Simulation summary

Task: estimate the DFT-r2SCAN result for tetragonal AuCoPSr in #129.
Answer: electric field gradient Vzz at Au 40.0 ×10²¹ V/m², asymmetry parameter η of the Au EFG tensor 0.00, size of the Au NMR quadrupolar coupling CQ 529 MHz and maximum gold nuclear quadrupole resonance (NQR) frequency 264 MHz

Q: What does r2SCAN+rVV10 with HSE06 band edges give for a NbB(111)/GeSb2Te4(0001) stack (remark: this method failed a lab check: a barrier's change between two metals on one substrate)?
A: The barrier height ΦBn is -0.09 eV and the barrier height ΦBp is 0.22 eV.

Q: What does r2SCAN + spin-orbit coupling give for tetragonal IrMn2RuSi2Ti2 in #115?
A: The MAE/V is -0.23 MJ/m³ and the anisotropy energy E_ani is -0.071 meV per magnetic atom.

Q: What does r2SCAN+rVV10 with HSE06 band edges give for the CdZnTe2(001) [zincblende (100)]/InAs(100) interface, coincidence cell 3 (remark: not checked against measurements)?
A: The VBM of CdZnTe2 relative to InAs is 0.08 eV.

Q: What does DFT-r2SCAN give for cubic CSm3Tl in #221?
A: The E_f is -0.50 eV atom⁻¹.

Task: estimate the r2SCAN + spin-orbit coupling result for holes in Cu2ZrSe2S in C2/m (remark: The undoped crystal's own electrons and holes change the coefficient by 10 μV/K or more up to 10¹⁸ per cm³ at 600 K and up to 10¹⁹ at 900 K, and the second set's often at heavier doping and lower temperature too. Those values hang on the gap, and on giving electrons and holes the same relaxation time. r2SCAN usually makes a gap too narrow).
Answer: 900 K Seebeck coefficient when doped to 1e+18 carriers per cubic centimeter 0 μV/K

Q: What does DFT-r2SCAN give for Ni2In on 4H-SiC(0001)?
A: The interface energy is 0.94 J/m2.

Task: estimate the DFT-r2SCAN result for trigonal CaIr2O6 in #162.
Answer: size of the Ir NMR quadrupolar coupling CQ 129 MHz and maximum iridium nuclear quadrupole resonance (NQR) frequency 66.9 MHz